{"formula": "Sc2Ag2Cu2MgIn", "sg": "P-4m2", "case": "on the lattice of Sc2Ag2Cu2InGa", "xc": "HSE06", "bulk modulus [GPa]": 103}
{"formula": "YRu₂P₂", "sg": "P4/nmm, No. 129", "xc": "PET-OMat-S (machine-learned potential)", "bulk modulus [GPa]": 169}
{"formula": "Y₄Po₃Te", "sg": "Pm-3m, No. 221", "xc": "HSE06", "bulk modulus [GPa]": 60}
{"formula": "Rb2NiCl5", "sg": "I4mm", "xc": "MACE-MPA-0 (machine-learned potential)", "bulk modulus [GPa]": 13}
{"formula": "CdSbS2Cl", "sg": "C2/m", "xc": "HSE06", "bulk modulus [GPa]": 26}
{"formula": "CuCo₄Ni₃", "sg": "C2/m, No. 12", "xc": "SevenNet-l3i5 (machine-learned potential)", "bulk modulus [GPa]": 217}
{"formula": "ZnAl₂SnN₄", "sg": "Pm, No. 6", "xc": "PET-MAD-S 1.6 (machine-learned potential)", "bulk modulus [GPa]": 176}
{"formula": "Sc₄GeSe₃", "sg": "P2/c, No. 13", "xc": "PET-OMAD-S (machine-learned potential)", "bulk modulus [GPa]": 79}